At the DFT (PBEsol) level, Ti6CN5 (P-1, no. 2) shows a density of states within about 0.4 eV of the Fermi level of 0.379 states/eV per atom.
At the DFT (PBE) level, Ni2Cu (P-3m1, no. 164) shows a density of states within about 0.4 eV of the Fermi level of 1.209 states/eV per atom, a spin polarisation near the Fermi level of -56.91 % and a largest spin moment on one atom of 0.551 μB.
According to DFT (PBE), an oxygen substitutional on phosphorus (O_{P}) in Ca2P (R-3m, no. 166) (under -1% of biaxial strain in the (0001) plane, 25% O) has a density of states within about 0.4 eV of the Fermi level of 0.485 states/eV per atom.
At the WC level, Ta2WNb2MoC3N3 (Cm, no. 8) shows a density of states within about 0.4 eV of the Fermi level of 0.306 states/eV per atom.
At the r2SCAN meta-GGA level, a boron substitutional on silicon (B_{Si}) (next to 4 Si) in SiSn (I-4m2, no. 119) (6.67% B) (remark: doubtful) shows a density of states within about 0.4 eV of the Fermi level of 0.143 states/eV per atom.
At the DFT (PBE) level, a niobium substitutional on lutetium (Nb_{Lu}) in Lu2CoAl8 (Cmmm, no. 65) (1 in 6) shows a density of states within about 0.4 eV of the Fermi level of 0.331 states/eV per atom.
According to DFT (PBEsol), WTiSiGe (Pmm2, no. 25) has a density of states within about 0.4 eV of the Fermi level of 0.458 states/eV per atom.
At the DFT (PBEsol) level, Sn3MoO8 (Immm, no. 71) shows a density of states within about 0.4 eV of the Fermi level of 0.335 states/eV per atom.
At the r2SCAN meta-GGA level, Hf2TiNb2C2N3 (Imm2, no. 44) shows a density of states within about 0.4 eV of the Fermi level of 0.384 states/eV per atom and an energy of mixing from Ti3Nb2C2N3 and Hf3Nb2C2N3 in the Imm2 structure of 5.098 meV/atom.
At the DFT-LDA level, vanadium mononitride (P63/mmc, no. 194) shows a density of states within about 0.4 eV of the Fermi level of 0.414 states/eV per atom.
According to DFT-LDA, an arsenic substitutional on selenium (As_{Se}) (next to 3 Ti) in TiHfSe4 (P-3m1, no. 164) (25% As) has a density of states within about 0.4 eV of the Fermi level of 0.424 states/eV per atom.
At the DFT (PBE) level, an iron substitutional on aluminum (Fe_{Al}) in Ta3AlC2 MAX phase (16.7% Fe) shows a density of states within about 0.4 eV of the Fermi level of 0.313 states/eV per atom, a spin polarisation near the Fermi level of -9.48 %, a net spin moment of the cell of 3.591 μB and a largest spin moment on one atom of 2.778 μB.
At the optB88-vdW level, the neutral hafnium vacancy (V_{Hf}) in HfNbSnS6 (P3m1, no. 156) (36-atom cell) shows a density of states within about 0.4 eV of the Fermi level of 0.486 states/eV per atom.
According to DFT (PBEsol), Mg2AgAu (Fm-3m) has a density of states within about 0.4 eV of the Fermi level of 0.273 states/eV per atom, a shear modulus (Hill average) of 32.97 GPa, a Young's modulus (Hill average) of 87.52 GPa, a Drude plasma energy (mean over directions) of 8.218 eV, a resistivity times mean free path, ρλ (mean over directions) of 9.487 10⁻¹⁶ Ω m² and an energy of mixing from MgAg and MgAu in the Pm-3m structure of -18.91 meV/atom.
At the DFT (PBE) level, a tungsten substitutional on titanium (W_{Ti}) in titanium monoaluminide (P-6m2, no. 187) (1 in 18) shows a density of states within about 0.4 eV of the Fermi level of 1.022 states/eV per atom.
At the DFT-LDA level, Li substituting for Cu in W2CuAl5 (Cmmm) (under +1.6% of biaxial strain in the (110) plane, 1 in 4) shows a density of states within about 0.4 eV of the Fermi level of 0.207 states/eV per atom.
At the rev-vdW-DF2 level, an antimony substitutional on sulfur (Sb_{S}) (site 4 of 8) in TaWMo2S8 (P3m1, no. 156) (4.17% Sb) (remark: doubtful: the average over energy may be far from the value at the Fermi level itself, and can even change the other way) shows a density of states within about 0.4 eV of the Fermi level of 0.196 states/eV per atom.
According to r2SCAN+rVV10, Cu2Ag4GaSn (Amm2, no. 38) has a density of states within about 0.4 eV of the Fermi level of 0.286 states/eV per atom.
According to DFT (PBEsol), Bi substituting for Os in RbOs2O6 (I41/amd) (1 in 8) (remark: doubtful: the average over energy may be far from the value at the Fermi level itself, and can even change the other way) has a density of states within about 0.4 eV of the Fermi level of 0.601 states/eV per atom.
According to vdW-DF-cx, an antimony substitutional on molybdenum (Sb_{Mo}) (site 2 of 2) in TiMo2NbS8 (P3m1, no. 156) (1 in 6) has a density of states within about 0.4 eV of the Fermi level of 0.409 states/eV per atom.
According to revPBE, a neutral Sn vacancy in ZrSnTe (P4/nmm) (24-atom cell) (remark: doubtful) has a density of states within about 0.4 eV of the Fermi level of 0.360 states/eV per atom.
According to DFT (PBE), neutral iron on the platinum site (Fe_{Pt}) in L10 iron platinum (P4/mmm, no. 123) (under +1.6% of biaxial strain in the (001) plane, 32-atom cell) has a density of states within about 0.4 eV of the Fermi level of 0.842 states/eV per atom, a spin polarisation near the Fermi level of -53.47 %, a net spin moment of the cell of 56.25 μB and a largest spin moment on one atom of 2.993 μB.
At the DFT-LDA level, a neutral In-on-Li antisite in LiIn (Pm-3m) (32-atom cell) shows a density of states within about 0.4 eV of the Fermi level of 0.293 states/eV per atom.
At the DFT-LDA level, substitutional zinc (Zn_{Al}) in aluminium (I4/mmm, no. 139) (1 in 36) shows a density of states within about 0.4 eV of the Fermi level of 0.398 states/eV per atom.